{"formula": "V2TaNbO8", "sg": "C2/m", "xc": "optB88-vdW", "electronic DOS in a window of about ±0.4 eV centered on the Fermi energy [states/eV per atom]": 0.546, "spin polarization ratio near the Fermi energy [%]": 85.85, "maximum atom-resolved spin moment [Bohr magnetons]": 1.635}
{"formula": "ZrNbN2", "sg": "P-6m2", "case": "+1.2% uniaxial strain along [11-20]", "xc": "GGA-PBE", "theoretical VBM–CBM gap [eV]": 0.00}
{"formula": "SbGaN2", "sg": "P3m1", "xc": "GGA-PBE", "density ρ [g/cm3]": 5.353, "average nearest-neighbor distance [Å]": 2.033, "cell parameter a [Å]": 3.264, "unit-cell edge length c [Å]": 7.380, "mean Sb-site bond distance (CN = 4) [Å]": 2.441}
{"formula": "BaPbHf2O6", "sg": "Amm2", "xc": "GGA-PBE", "remark": "doubtful", "V/N [Å³ per atom]": 14.9}